Calculations on N on P's site next to S on P's site in zinc-blende GaP (F-43m) (charge 0, spin 1/2, about Cs symmetry, nucleus: P with 4 Ga at 2.35 to 2.43 Å, 2.43 Å from the atom with the most spin, mean of 2 alike) with DD-PBE0 on HSE06 geometries (remark: this charge is never the stable one; the isotropic part lacks core polarization) yield an isotropic ³¹P hyperfine coupling a of 102 MHz and an axial ³¹P hyperfine coupling b (A∥ = a + 2b) of 11.0 MHz.
With r2SCAN on HSE06 geometries, we obtain for the H_i–O_P pair in zinc blende InP (#216) (charge +1, spin 1/2, about C3v symmetry, nucleus: P with 4 In at 2.55 to 2.59 Å, 4.11 Å from the atom with the most spin, mean of 6 alike) (remark: this charge is never the stable one; the isotropic part lacks core polarization) an isotropic ³¹P hyperfine coupling a of 3.63 MHz and an axial ³¹P hyperfine coupling b (A∥ = a + 2b) of 3.03 MHz.